DFT results

* AlN(10-10), with one OH on each top Al and one H on each top N, F atom (in F5W; bonded to W; one of 5 alike) of the adsorbed product of the step O-H* + WF6 → O-WF5* + HF, coverage 1.08 per nm²: r2SCAN+rVV10 (remark: the surface is metastable, as it has a lower form; the product may have lower forms) F-W bond distance 1.86 angstrom, height above the topmost non-hydrogen atom of the adsorbate-free surface 1.2 angstrom
* aminated m-HfO<sub>2</sub>(001) with 3.8 bridging NH<sub>2</sub>/nm² and 3.8 bridging OH/nm², F atom (in F5W; bonded to W; accepting an H bond from N, accepting an H bond from O; one of 4 alike) of reacted WF6 (split into F5H2NW (with NH2 from the slab, on Hf and O) and F (on Hf)), coverage 0.95 × 10¹⁴ cm⁻²: r2SCAN+rVV10 (remark: the surface is metastable, as it has a lower form; other products may be lower) F-W bond distance 1.93 angstrom, H···A distance as acceptor A in O–H···A 1.78 angstrom, H···A distance as acceptor A in N–H···A 1.98 angstrom, height above the topmost non-hydrogen atom of the adsorbate-free surface 1.6 angstrom